Calculated properties

With r²SCAN, we obtain for the point defect Be_{i} in Ta2AlC (No. 194) (remark: not checked against measurements) a heat of solution of Be from bulk beryllium of 0.86 eV.

With r²SCAN+rVV10, we obtain for the reaction La-O + CH3OH → La-OCH3 + H-O of one molecule with one La-O bond in non-crystalline LaAlO3 (at one 2.45 Å bond picked for a low transition state, with the attacked La bonded to 7 O, and the leaving O to 1 Al and 2 La at angles of 96° and 122° to the bond, before the molecule comes) (remark: a learned potential made the glass) a Bader charge on the attacked La atom of 2.19 e and a Bader charge on the leaving O atom of -1.51 e.

With r²SCAN+rVV10, we obtain for the reaction O-H* + GeF4 → O-GeF3* + HF (first ligand exchange) on hydroxylated monoclinic HfO2(-111), with 2.3 terminal OH and 2.3 bridging OH per nm² (1.31 nm² cell) a TS bond length of the new H-F bond of 1.40 Å, a TS bond length of the new Ge-O bond of 1.85 Å, a TS bond length of the scissile O-H bond of 1.05 Å, a TS bond length of the scissile Ge-F bond of 2.47 Å and an imaginary wavenumber of the transition state (lower limit) of 214 1/cm.

Calculations on the point defect Ir_{Ge} in tetragonal germanium(IV) oxide (overall spin moment 1 μB when the defect charge is 0, 0 μB when it is -1) with HISS (remark: such barriers missed their lab check, and real ones can be far lower) yield a classical electron trapping barrier from configuration-coordinate potential energy curves, defect charge 0 before capture of 0.26 eV, a Marcus activation energy for electron capture by the defect in charge state 0 of 0.26 eV, a classical hole capture barrier at charge -1 from the configuration coordinate diagram of 1.98 eV and a Marcus barrier for hole capture in charge state -1 of 1.89 eV.

Calculations on the intermediate in the aqueous oxidation of the Si-H bond of SiH(GeH3)(OH)-H (a cluster model of SiGe) by HO2⁻ (3 further explicit waters, etchant at 1 mol/L, multistep oxidation; at this point: adduct) with ωB97M-V/SMD//B3LYP-D4 yield a Wiberg bond index of the Si–H bond to the leaving group of 0.88, a charge of the central Si in Knizia's intrinsic atomic orbital scheme of 0.93 e and an IAO partial charge of the leaving hydrogen atom of -0.21 e.

With RPBE//rev-vdW-DF2, we obtain for adsorbed Ni(CO)3 on the Si-terminated (111) surface of NiSi2 at a preadsorbed Si coverage of 15.6 atoms nm⁻² (A = 1.15 nm²) (remark: the same calculation in rev-vdW-DF2 missed its lab check on clean surfaces) an energy of formation from Ni(s), CH4(g), H2O(g) and H2(g) of 5.94 eV.

With a mean-field microkinetic model on RPBE//rev-vdW-DF2 (worse than guessing on published processes), we obtain for thermal ALD of Ni2Al3 on Al-terminated Ni2Al3(10-11) from Ni(EtCp)2, then Al(CH3)2Cl, then H2 (doses: 10 Pa for 2 s then 100 Pa for 10 s then 100 Pa for 10 s, with 5 s purges) (remark: this model missed its lab check; the model has no sink for the precursor's carbon, so any that stays limits growth; no growth of Ni2Al3, with solid C favoured; that may be false, as this functional puts deposition too far uphill) a net per-cycle Al growth at 200 °C of 0.00 atoms/nm² and a net per-cycle Ni growth at 200 °C of 0.00 atoms/nm².

Calculations on initially clean Au(111) after adsorption of 1.1 F atoms per nm² (cell area 0.87 nm²) with r²SCAN+rVV10 (remark: from a provisional projection) yield an ICOHP_avg(F–Au) for fcc-hollow F adatoms each bound to 3 Au of -0.79 eV and an average F-Au bond order (ICOBI) for added F at an fcc hollow site bonded to 3 Au of 0.11.

Calculations on Sb at the Mo(110)/TiN(111) coincidence interface with Ti-terminated TiN (A = 0.98 nm² per solute, coincidence lattice of 14:13 surface meshes, azimuthal rotation 0.8°, TiN strained by 0.2% and -2.7%) with RPBE (remark: not checked against measurements; an idealized interface, with no sites tried inside the TiN) yield a ΔE_seg for the most stable segregation site, bulk Mo substitutional reference (negative = attractive) of -0.90 eV.

Calculations on the (Ga_{Zr} + Cl_{O}) complex in baddeleyite (zirconium(IV) oxide) (charge -1, spin 1/2, on the O site with 3 Zr at a mean 2.09 Å, about C1 symmetry, nucleus: Zr with 7 O at 2.03 to 2.32 Å, 3.97 Å from the atom with the most spin) with PBEsol on HSE06 geometries (remark: hardly checked against measurements for such a metal; this charge is never the stable one; much of the isotropic part may be the PAW potential's error; the isotropic part is numerically unsure by about 3 MHz; the orbital term is left out, and may be large; the isotropic part lacks core polarization) yield a ⁹¹Zr isotropic hyperfine coupling constant of 6.00 MHz.

Calculations on one Ne atom in non-crystalline TiSi2O6 with r²SCAN on r²SCAN+rVV10 geometries (remark: not checked against measurements; a learned potential made the glass; in some cells counted from a lower form of the glass) yield a dissolution energy at the most favourable site (referenced to the free gas, negative for binding, 5-cell median) of -0.07 eV.

With RPBE//rev-vdW-DF2, we obtain for the reaction Pt(Cp)* + O* → Pt(cyclo[CCHCHCHCH])* + OH* on Pt(111) (remark: this method puts whole depositions too far uphill; an adsorbate's ring lies on the surface, and has nearly left its metal) a ΔE of reaction with adsorbates at infinite separation of 0.93 eV.

With LDA on PBEsol geometries, we obtain for randomly placed Ar atoms on Ru sites in Ru (P63/mmc) (6.2 per 100 lattice sites) a DOS at EF of 0.90 states/(eV atom).

With HISS, we obtain for the fluorine-on-oxygen substitutional defect in amorphous indium-gallium-zinc oxide (In:Ga:Zn molar ratio of 1:1:2) (remark: a learned potential made the glass; not checked against measurements) a standard deviation over sites of the Fermi level, counted upwards from the conduction band minimum, at which the ion takes two electrons and parts into a neutral O vacancy and a distant ion (charge +1) of 0.24 eV.

Calculations on gaseous Al(OMe)3 (name: trimethoxoaluminium) with binary-encounter-Bethe (BEB) theory on G0W0 levels//ωB97X-D3(BJ) (remark: not checked against measurements) yield an electron energy at the ionization cross section maximum of 81 eV.

Calculations on the gas-phase ligand exchange SiF4 + Si(CH3)3(N(CH3)2) → SiF3N(CH3)2 + SiF(CH3)3 with PBE0-D3(BJ)//ωB97X-D3(BJ) (remark: not checked against measurements) yield a ΔH_rxn at 298 K of -32.7 kJ/mol.

Calculations on a Zn atom (neighbours O at 1.90, 1.91 and 1.94 Å; nearest metal Ga at 3.04 Å; 4.52 Å from the defect) at an O vacancy with one H 2.9 Å away (charge 0; as H on metal; the missing O was bonded to 3 Ga; the metals nearest to the vacant site are Ga at 1.7 Å, Ga at 1.8 Å, Ga at 2.2 Å, Ga at 3.4 Å and Ga at 3.4 Å) in amorphous Ga-Zn-O with Ga:Zn = 5:1 with HSE06 on r²SCAN geometries (remark: not checked against measurements; a learned potential made the glass; the isotropic part lacks core polarization; this form is never the stable one in HSE06) yield an isotropic part of the ⁶⁷Zn hyperfine interaction of 12.9 MHz, a principal value of A(⁶⁷Zn) with the smallest magnitude of 11.8 MHz, an intermediate-magnitude principal value of the ⁶⁷Zn hyperfine tensor of 12.7 MHz and a largest-magnitude principal value of the ⁶⁷Zn hyperfine tensor of 14.2 MHz.

Calculations on C2H5 adsorbed on the (111) face of rhodium with an existing adlayer of 1.9 acac/nm² (1.57 nm² cell, acac: acetylacetonate) with rev-vdW-DF2 (remark: this method missed its lab check on clean surfaces) yield a formation energy with CH4(g) and H2(g) as reference states of 0.90 eV.

Calculations on the (Va_{Ga} + Al_{Ga}) complex in α-gallium mononitride (overall spin moment 3 μB when the defect charge is 0, 2 μB when it is -1) with r²SCAN (remark: the spin is unsure; from an extrapolated curve; such barriers missed their lab check, and real ones can be far lower) yield a classical electron trapping barrier from configuration-coordinate potential energy curves, defect charge 0 before capture of 1.04 eV.

With PBEsol ΔSCF on r²SCAN+rVV10 geometries, we obtain for a C atom (in C11H10Co2O5; bonded to 2 C and 2 Co) of the adsorbed product of the step CCTBA → CO* + C11H10Co2O5* (CCTBA dissociates at its Co-C bond) on adsorbate-free Cu (111) facet (surface coverage 1.14 nm⁻²) (remark: not checked against measurements; the product may have lower forms) a core-level C 1s binding-energy shift (relative to C bonded to 2 C and 2 Co in gaseous CCTBA, after adding the adsorbate-free surface's work function) of -1.51 eV.

With r²SCAN, we obtain for an O atom (bonded to 2 In and 2 Zn; to 2 In and 1 Zn without the defect; 3.54 Å from the defect) at interstitial H (charge +1; as a hydroxyl; nearest metals Zn at 2.4 Å, In at 2.6 Å, In at 2.8 Å, In at 2.8 Å and In at 3.4 Å) in amorphous In-Zn oxide (In:Zn = 2:1) (remark: such values missed their lab check; a learned potential made the glass; includes a lasting rearrangement of the glass) a ¹⁷O quadrupolar coupling constant C_Q of 2.55 MHz and an electric-field-gradient (EFG) asymmetry η of 0.32.

Calculations on an O atom (bonded to 4 Zn at 1.93 to 2.10 Å) in amorphous In-Zn-O with In:Zn = 1:5 (pristine, quenched model 6) with r²SCAN with semicore states (remark: such values missed their lab check; a learned potential made the glass) yield a ¹⁷O quadrupolar coupling constant C_Q of -2.51 MHz.

Calculations on Hf diffusion via vacancies in divanadium nitride (V2N) (No. 162) (substituting for V, as a complex with a vacant V site) with r²SCAN yield a Bader charge of Hf in the lowest-energy configuration of 1.37 e, a magnetic moment of Hf in the lowest-energy state of 0 μB, a defect-induced volume change upon relaxation, lowest-energy state of 4.1 Å^3 and a d_min(Hf-N) in the lowest-energy configuration of 2.06 Å.

Calculations on the reaction Zr* + 4 F* + 3 H2(g) → Zr vacancy + ZrH3F(g) + 3 HF(g) at a top Zr atom (originally bonded to 6 F) on β-phase ZrF4(-111) (cell area 1.80 nm²) with RPBE//r²SCAN+rVV10 (remark: r2SCAN+rVV10 missed its lab check on which materials etch) yield an energy of the overall reaction per atom removed of 7.21 eV.